Simulation summary

compound & case & method & remark & ground-state IAO charge of O [e] \\
\hline
amorphous HfO2 on amorphous In3GaZn2O8 & O atom (bonded to 4 Hf at 2.21 to 2.32 Å; 2.9 Å from the defect's centre; 3.2 Å into the amorphous HfO2 from the interface) at an O vacancy (charge +2; 0.4 Å into the amorphous HfO2 from the interface) in a stack & HSE06 & one small model of the interface; includes a wider rearrangement of the stack; atoms move off their sites & -0.84 \\
a-Al2O3 on a-In3GaZn2O8 & O atom (bonded to 1 Zn at 1.84 Å, 1 Ga at 1.86 Å and 1 In at 2.17 Å; 3.8 Å from the defect's centre; 1.8 Å into the amorphous In3GaZn2O8 from the interface) at an In vacancy with added 2 H (charge -1; 2.0 Å into the amorphous In3GaZn2O8 from the interface) in a stack & HSE06 & one small model of the interface & -0.99 \\
monoclinic HfO2(001) film on an amorphous SiO2 substrate & O atom (bonded to 4 Hf at 2.17 to 2.24 Å; 3.1 Å from the defect's centre; 2.6 Å into the monoclinic HfO2 from the interface) at an O vacancy (charge -1; spin moment 1 μB; 0.8 Å into the monoclinic HfO2 from the interface) in a stack & HSE06 & one small model of the interface & -0.81 \\
amorphous HfO2 film on a monolayer of WSe2 & O atom (bonded to 1 H at 0.96 Å and 2 Hf at 2.13 Å; bonded to the added H; 1.6 Å into the amorphous HfO2 from the interface) at an O vacancy with added H (charge +3; 0.9 Å into the amorphous HfO2 from the interface) in a stack & HSE06 on HSE06+D3(BJ) geometries & one small model of the interface; includes a wider rearrangement of the stack; an unsure alignment; atoms move off their sites; the passivant doesn't stay bonded at the defect & -0.76 \\